First-principles data

W3NbSe8 in Pmm2, no. 25; optPBE-vdW; electronic DOS in a window of about ±0.4 eV centered on the Fermi energy: 0.323 states/eV per atom
In2Cu9Ge in P4/mmm, no. 123; DFT-PBEsol; electronic DOS in a window of about ±0.4 eV centered on the Fermi energy: 0.290 states/eV per atom
In5H9 in I4mm, no. 107; DFT (LDA); electronic DOS in a window of about ±0.4 eV centered on the Fermi energy: 0.211 states/eV per atom
AlIn5P2As4 in P4mm, no. 99, uniaxial strain ε = -1% along [110]; WC; electronic DOS in a window of about ±0.4 eV centered on the Fermi energy: 0.449 states/eV per atom
C12H8Br2AuN4 in P-1, no. 2, P = 7.5 GPa; HSE06+D3(BJ) (remark: doubtful: the average over energy may be far from the value at the Fermi level itself, and can even change the other way); electronic DOS in a window of about ±0.4 eV centered on the Fermi energy: 0.101 states/eV per atom
CuGeSiP3 in Cm, -2.25% biaxial strain in the (100) plane, other dimensions held; DFT-HSE06; electronic DOS in a window of about ±0.4 eV centered on the Fermi energy: 0.068 states/eV per atom
Au7LaO12 in Im-3, no. 204, in the unit cell of LaCu7O12; DFT-PBEsol; electronic DOS in a window of about ±0.4 eV centered on the Fermi energy: 0.240 states/eV per atom
Pd2ZrMg in I4mm, no. 107; DFT-PBEsol; electronic DOS in a window of about ±0.4 eV centered on the Fermi energy: 0.677 states/eV per atom; energy relative to the ordered P4/mmm structure: 2.370 meV per atom